compound; case; method; remark; result
metal-insulator-metal stack of monoclinic (010) HfO₂ with (001) TiN electrodes and an additional oxygen dose of 7.5 × 10¹⁴ atoms/cm²; "Ti atom (bonded to 1 O at 1.95 Å and 5 N at 2.01 to 2.33 Å; 2.4 Å from the defect's centre; in the electrode's outer plane) at an O vacancy (2.1 Å into the monoclinic HfO2(010) from the electrode's outer plane) in a stack"; r²SCAN; "one small model of the interface; includes a wider rearrangement of the stack"; Bader atomic charge QB(Ti) in the electronic ground state 2.06 e
one Y atom on a free-standing 1H-MoS₂ sheet with an isolated Mo vacancy; -; RPBE on r2SCAN+rVV10 geometries; "not checked against measurements; leaving the opening costs more"; penetration barrier through the sheet from the most stable site 3.18 eV
gaseous InCl3(NHMe2); name: trichloro(dimethylamine)indium; ωB97X-D3(BJ); -; "distance from the indium centre to a ligand chlorine atom 2.324 Å; In–N separation 2.247 Å; minimum bond angle θ(Cl–In–Cl) 117 deg; largest Cl–In–Cl bond angle 118 deg; minimum bond angle θ(Cl–In–N) 99 deg; ∠(Cl–In–N)_max 100 deg"
reaction Ir(hfac)* → Ir* + hfac* on Ir(111); hfac: hexafluoroacetylacetonate; harmonic transition-state theory on r2SCAN+rVV10//rev-vdW-DF2; "the same calculation in rev-vdW-DF2 missed its lab check on barriers; the barrier may be too low, as DFT didn't follow the whole path; DFT didn't follow the whole path"; "log10 of the rate constant of the forward reaction in s⁻¹ at 200 °C 0.2; log10 of the rate constant of the forward reaction in s⁻¹ at 300 °C 2.4; log10 of the rate constant of the forward reaction in s⁻¹ at 400 °C 4.0; log10 of the site-normalized backward rate constant in s⁻¹ at unit coverages, 300 °C 4.8"
the reactant complex of the gas-phase abstraction Ru(cymene)(tmm) + H → Ru(cyclo[C(C(CH3)2)CHCHC(CH3)CHCH])(tmm) + H2; "doublet; cymene: p-cymene, tmm: trimethylenemethane"; r2SCAN-D4//ωB97X-D3(BJ); not checked against measurements; relative enthalpy at 298 K (vs. separated reactants) -0.7 kJ mol⁻¹
EtSH adsorbed on β-Si3N4(0001) with 6.0 OH and 6.0 NH per nm²; molecularly adsorbed at 0.67 per nm²; r2SCAN+rVV10; the surface is metastable, as it has a lower form; "adsorbate net charge from Bader analysis 0.04 e; vacuum energy level shift on adsorption -0.18 eV"
AlN (wurtzite), Zn content 16.7% and Ti content 16.7% of cation sites; (0001) film, -3% biaxial strain, one Al₃₂Zn₈Ti₈N₄₈ SQS; DFT-LDA; the same calculation in HSE06 missed its lab check; calculated band-gap energy (counting any defect levels) 1.12 eV
polar orthorhombic HfO₂ with Si substituting for 6.25% of the cations; coherent with the (001) plane of the polar phase at 0% biaxial strain, in its own most stable orientation, one SQS supercell (Hf₃₀Si₂O₆₄); HSE06 on r2SCAN+rVV10 geometries; not checked against measurements; calculated band-gap energy (counting any defect levels) 6.10 eV